formula	symmetry	functional	remark	net spin moment [μB/atom]
Mo2OHCl5	Pm, monoclinic	HSE06+D3	-	0.00
MnFe4Al3	P4/mmm	DFT-PBEsol	the magnetic order is undecided	0.12
V3Fe5O12	R3, rhombohedral	r2SCAN+U	-	0.45
Cr4Sc2Ge5	Ibam, orthorhombic	DFT (r2SCAN)	-	0.00
In4PtCa	Cmcm, orthorhombic	DFT (r2SCAN)	-	0.00
AuBa2As	Cmcm, orthorhombic	DFT (r2SCAN)	-	0.00
CdKRb2F5	P4/mmm, tetragonal	DFT (r2SCAN)	-	0.00
Pb4BaSb2Te3	R-3m, rhombohedral	optB86b-vdW	-	0.00
NaMgGaP2	P3m1	HSEsol	-	0.00
half-Heusler CdLiSb	-	r2SCAN+rVV10	-	0.00
Ba2PBr	P63/mmc, hexagonal	r2SCAN+rVV10	-	0.00
Ag2GeS3	Cmc21, orthorhombic	hybrid DFT (HSE06)	-	0.00
AlZnNi2	P-3m1, trigonal	DFT (r2SCAN)	-	0.00
VLiO3	Ama2, orthorhombic	r2SCAN+rVV10	-	0.00
KSiSb	P63mc, hexagonal	DFT (r2SCAN)	-	0.00
Lu2H2TeSe	Pmc21	rev-vdW-DF2	-	0.00